At the GGA-PBEsol level, Sr4Pt3P (Pmm2) shows a cell volume per atom of 26.0 Å³ per atom.
At the TPSS level, orthorhombic HfGe2SiO8 (Pmmn, no. 59) shows an effective mass of electrons of 0.31 m_0.
According to GGA-PBEsol, triclinic silicon dioxide (P1, no. 1) (uniaxially strained by +2% along [100], zero transverse strain) (remark: doubtful: it relaxed to a cell whose proportions differ from the given one's by over 8%) has an effective mass of electrons of 0.59 m_0. As measured, SiO2 (amorphous) has an electron mass of 0.5 m_e (film, tunnelling effective mass, thermally grown thin oxide, Fowler-Nordheim tunnelling).
According to r²SCAN+D3(BJ), hexagonal hafnium zirconium sulfide (HfZr5S6) (P-62m, no. 189) has a cell volume per atom of 19.5 Å³ per atom.